La-Rh-Sn compound La2Rh3Sn (space group No. 166), 119Sn Mössbauer spectrum / r²SCAN / isomer shift (IS) at the Sn site relative to CaSnO3 or SnO2 1.46 mm/s / nuclear quadrupole splitting of Sn 0.53 mm/s / V_zz at the Sn nucleus -6.43 ×10²¹ V/m² / Sn quadrupolar asymmetry parameter η_Q 0.00
Pd5CuAg2 (space group I4/mmm) / r²SCAN / Re(ε) at 633 nm -10 / imaginary part of the dielectric function at 633 nm 15
RbAu5 (space group P6/mmm) / r²SCAN / lightness (L*) 77 / CIELAB red-green coordinate a* -5 / CIE 1976 b* coordinate 5 / chroma in the CIE L*a*b* colour space 7
platinum indium sulfide (Pt5In2S6) (space group No. 14) / r²SCAN / shortest Pt–S bond length 2.30 Å / shortest Pt–In bond length 2.96 Å
NiTe2O5 (space group Pnma) / r2SCAN+U / Ni 3d orbital occupancy per atom 8.2 / VBM-referenced center of mass of the occupied Ni 3d partial DOS -2.68 eV / Te 5s orbital occupancy per atom 1.4 / VBM-referenced center of mass of the occupied Te 5s partial DOS -8.26 eV / Te 5p orbital occupancy per atom 1.9 / VBM-referenced center of mass of the occupied Te 5p partial DOS -4.54 eV
C8H12Br2O (space group No. 2) / r2SCAN+rVV10 / energy spacing of the two uppermost valence bands 0.01 eV
Rb5TaS4F2 (space group Amm2) / r2SCAN+rVV10 / energy above the convex hull 67 meV atom⁻¹ / cohesion energy 4.12 eV atom⁻¹ / density 3.42 g/cm^3 / heat of formation with spin-orbit effects included -1.904 eV atom⁻¹
yttrium copper magnesium oxide (Y8Cu7MgO20) (space group No. 1) / r2SCAN+U / V_zz at the Mg nucleus 2.25 ×10²¹ V/m² / Mg quadrupolar asymmetry parameter η_Q 0.38 / unsigned quadrupole coupling constant (QCC) of Mg 10.8 MHz / maximum magnesium nuclear quadrupole resonance (NQR) frequency 3.16 MHz
Y-Mg-Pt-Ga compound Y3Mg3Pt2Ga (space group No. 189) / r²SCAN / interband imaginary permittivity ε″ at 0.5 eV 83 / interband imaginary permittivity ε″ at 0.75 eV 45 / interband imaginary permittivity ε″ at 1 eV 26 / interband imaginary permittivity ε″ at 1.25 eV 26 / interband imaginary permittivity ε″ at 1.5 eV 26 / interband imaginary permittivity ε″ at 2 eV 18
holmium nickel boride (HoNi2B2) (space group No. 15) / r²SCAN / resistivity × MFP, worst axis 24.6 ×10⁻¹⁶ Ω m²
scandium cobalt aluminum silicide (Sc3CoAl3Si2) (space group No. 189) / r²SCAN / cell volume per atom 16 Å³/atom
rubidium bismuth indium bromide (RbBiIn2Br6) (space group No. 146) / r2SCAN+rVV10 / average QTAIM charge of Rb 0.85 e / average QTAIM charge of Bi 1.54 e / average QTAIM charge of In 0.73 e / average QTAIM charge of Br -0.64 e
lanthanum iron nitride (LaFeN3) (space group No. 12) / r2SCAN shifted to the HSE06 gap / index of refraction at 10° to the a-axis for a wavelength of 589 nm 3.08 / refractive index at 589 nm for light polarized along b 3.50 / index of refraction at 589 nm for light polarized 23° from the c-axis 5.39
francium manganese selenide (Fr2MnSe2) (space group No. 72) / r2SCAN+rVV10 shifted to the HSE06 gap / refractive index n (λ → ∞) 2.11 / ε_∞ 4.44 / real part of the complex refractive index at 589 nm 2.22 / optical birefringence (λ → ∞) 0.103 / birefringence (λ = 589 nm) 0.131 / Abbe number 11
silver copper fluoride (Ag2Cu2F7) (space group No. 12) / r2SCAN+U / PDOS(E_F) of silver 4d orbitals per eV per atom of Ag 0.70 / PDOS(E_F) of copper 3d orbitals per eV per atom of Cu 0.028 / PDOS(E_F) of fluorine 2p orbitals per eV per atom of F 0.082
Hf5Ir6Zn (space group Immm) / r²SCAN / interband imaginary permittivity ε″ at 3 eV 17 / interband imaginary permittivity ε″ at 5 eV 14
K2Co3S4 (space group Fmmm) / r²SCAN / hole effective mass along [010] 3.5 m_e / effective mass of holes in the a direction 6.7 m_e / effective hole mass along the crystallographic c axis 45 m_e
nickel platinum silicide (Ni3PtSi2) (space group No. 99) / r²SCAN / PDOS(E_F) of nickel 3d orbitals per eV per atom of Ni 0.17 / PDOS(E_F) of platinum 5d orbitals per eV per atom of Pt 0.065 / PDOS(E_F) of silicon 3p orbitals per eV per atom of Si 0.12
Li6NI2Br (space group No. 87) / r²SCAN / effective mass of electrons in the (001) plane 0.36 m_e / m_e*[001] 0.32 m_e
Cs2MoO2S2 (space group No. 15) / r2SCAN+rVV10 / electron DOS mass m_de 4.4 m_e / conduction-band effective DOS at room temperature 2.3e+20 per cm³ / energy offset of the second conduction band from the first 0.30 eV / effective mass (holes) 2.2 m_e / hole DOS mass m_dh 4.5 m_e / N_V (300 K) 2.4e+20 per cm³
beta-MnTe2O5 / r2SCAN+U / bandgap pressure coefficient α_P -77.4 meV/GPa / calculated dE_g/d ln V 4.59 eV / calculated a_V (lowest direct gap) 4.74 eV / d ln μ/d ln V of the magnetic moment μ 0.02 / B 59.3 GPa
La-Pd-Pb compound La2Pd2Pb (space group No. 127) / r²SCAN / electronic density of states at the Fermi level N(E_F) 0.52 per eV per atom
Sb(HF2)F4 (space group No. 12) / r2SCAN+rVV10 / effective mass of electrons along the ab-plane normal 0.77 m_e / electron effective mass along the b axis 0.95 m_e / electron m* (∥ a) 0.96 m_e
Sr-Ni-In compound SrNiIn (space group No. 12) / r²SCAN / PDOS(E_F) of strontium 4d orbitals per eV per atom of Sr 0.30 / PDOS(E_F) of nickel 3d orbitals per eV per atom of Ni 0.63 / PDOS(E_F) of indium 5s orbitals per eV per atom of In 0.037 / PDOS(E_F) of indium 5p orbitals per eV per atom of In 0.49